Simulation summary

Within HSE06 on r²SCAN geometries, an O atom (bonded to 2 In, 1 Ga and 1 Zn; 3.01 Å from the defect) at an O vacancy (charge 0; the missing O was bonded to 2 In and 1 Ga; nearest metals In at 1.7 Å, In at 2.1 Å, Ga at 2.4 Å, Ga at 3.1 Å and Ga at 3.4 Å) in melt-quenched amorphous InGaZnO4 (quench rate 270 K/ps) (remark: such values missed their lab check; a learned potential made the glass; the structure isn't a minimum in HSE06) is found to have a ¹⁷O NMR quadrupolar coupling parameter C_Q of -1.57 MHz.
An O atom (bonded to 4 In; 3.37 Å from the defect) at an O vacancy holding one H (charge -1; as H on metal; the missing O was bonded to 1 In, 1 Ga and 1 Zn; nearest metals In at 1.7 Å, In at 2.0 Å, In at 2.3 Å, Zn at 2.3 Å and Zn at 3.7 Å) in amorphous In-Ga-Zn-O (In:Ga:Zn = 5:1:6) was studied in HSE06 on r²SCAN geometries (remark: such values missed their lab check; a learned potential made the glass; the structure isn't a minimum in HSE06; metals trap two of the electrons, and in HSE06 such forms are almost never as stable as charge +1), where its ¹⁷O NMR quadrupolar coupling parameter C_Q equals 2.21 MHz.
An O atom (bonded to 2 Ga and 1 Zn; 3.01 Å from the defect) at interstitial H (charge +1; as a hydroxyl; nearest metals Ga at 2.5 Å, Zn at 2.6 Å, Zn at 2.6 Å, Zn at 2.7 Å and Zn at 2.7 Å) in amorphous In-Ga-Zn-O (In:Ga:Zn = 1:3:2) was studied in HSE06 on r²SCAN geometries (remark: such values missed their lab check; a learned potential made the glass), where its ¹⁷O NMR quadrupolar coupling parameter C_Q equals 4.96 MHz.
An O atom (bonded to 2 Ga and 1 Zn; 2.72 Å from the defect) at an O vacancy holding two H (charge +2; as one H on metal and a hydroxyl; the missing O was bonded to 2 Ga and 1 Zn; nearest metals Ga at 1.7 Å, Ga at 2.1 Å, Zn at 2.2 Å, Zn at 3.3 Å and Zn at 3.5 Å) in a-GaZnO (Ga:Zn = 1:1) was studied in HSE06 on r²SCAN geometries (remark: such values missed their lab check; a learned potential made the glass), where its ¹⁷O NMR quadrupolar coupling parameter C_Q equals 5.12 MHz.
An O atom (bonded to 1 In and 2 Zn; 3.96 Å from the defect) at an O vacancy (charge +2; the missing O was bonded to 2 In, 1 Ga and 1 Zn; nearest metals Zn at 2.2 Å, Ga at 2.4 Å, In at 2.4 Å, In at 2.6 Å and Zn at 3.5 Å) in amorphous In-Ga-Zn-O (In:Ga:Zn = 2:1:1) was studied in LAK on r²SCAN geometries (remark: such values missed their lab check; a learned potential made the glass; the sign means little, as η is near 1), where its ¹⁷O NMR quadrupolar coupling parameter C_Q equals 4.18 MHz.
Within LAK on r²SCAN geometries, an O atom (bonded to 1 In, 2 Ga and 1 Zn at 1.85 to 2.44 Å) in amorphous In-Ga-Zn-O (In:Ga:Zn = 1:2:1) (quenched, defect-free, sample ID 1) (remark: such values missed their lab check; a learned potential made the glass; the sign means little, as η is near 1) is found to have a ¹⁷O NMR quadrupolar coupling parameter C_Q of -3.10 MHz.
Within LAK on r²SCAN geometries, an O atom (bonded to 4 In at 2.14 to 2.51 Å) in In2O3 in the amorphous phase (quenched, defect-free, sample ID 2) (remark: such values missed their lab check; a learned potential made the glass) is found to have a ¹⁷O NMR quadrupolar coupling parameter C_Q of 2.98 MHz.
Within LAK on r²SCAN geometries, an O atom (bonded to 3 In at 2.03 to 2.17 Å) in amorphous In-Ga-Zn-O (In:Ga:Zn = 5:1:3) (quenched, defect-free, sample ID 4) (remark: such values missed their lab check; a learned potential made the glass) is found to have a ¹⁷O NMR quadrupolar coupling parameter C_Q of 4.17 MHz.
Within r²SCAN with semicore states, an O atom (bonded to 3 In and 1 Ga at 1.90 to 2.33 Å) in amorphous In-Ga-Zn-O (In:Ga:Zn = 3:1:2) (quenched, defect-free, sample ID 5) (remark: such values missed their lab check; a learned potential made the glass) is found to have a ¹⁷O NMR quadrupolar coupling parameter C_Q of -1.98 MHz.
An O atom (bonded to 1 Ga and 3 Zn at 1.90 to 2.04 Å) in amorphous In-Ga-Zn oxide (In:Ga:Zn = 1:3:6) (defect-free, quenched sample 3) was studied in LAK on r²SCAN geometries (remark: such values missed their lab check; a learned potential made the glass), where its ¹⁷O NMR quadrupolar coupling parameter C_Q equals -2.17 MHz.
Within r²SCAN with semicore states, an O atom (bonded to 2 In and 1 Ga at 1.88 to 2.15 Å) in amorphous In-Ga-Zn-O (In:Ga:Zn = 2:1:2) (quenched, defect-free, sample ID 1) (remark: such values missed their lab check; a learned potential made the glass) is found to have a ¹⁷O NMR quadrupolar coupling parameter C_Q of 4.06 MHz.
Within LAK on r²SCAN geometries, an O atom (bonded to 1 In and 2 Ga; 3.23 Å from the defect) at an O vacancy (charge 0; the missing O was bonded to 2 In and 1 Ga; nearest metals In at 1.8 Å, In at 2.3 Å, Ga at 3.0 Å, Ga at 3.1 Å and Ga at 3.3 Å) in a-InGaO (In:Ga = 1:1) (remark: such values missed their lab check; a learned potential made the glass; the sign means little, as η is near 1) is found to have a ¹⁷O NMR quadrupolar coupling parameter C_Q of 4.28 MHz.
Within LAK on r²SCAN geometries, an O atom (bonded to 3 In; 2.37 Å from the defect) at interstitial H (charge +1; as a hydroxyl; nearest metals In at 2.5 Å, In at 2.8 Å, In at 2.9 Å, In at 3.1 Å and In at 3.1 Å) in amorphous In-Ga-Zn-O (In:Ga:Zn = 3:1:1) (remark: such values missed their lab check; a learned potential made the glass) is found to have a ¹⁷O NMR quadrupolar coupling parameter C_Q of 5.66 MHz.